DFT results

Crystal & Space group & Method & Calculated band gap [eV] \\
\hline
SrPt$_{4}$In & F$\bar{4}$3m, no. 216 & HISS+SOC & 0.00 \\